First-principles data

HfW₂VSi₄ (space group Pm, No. 6) / DFT-PBEsol / formation energy: -0.32 eV/atom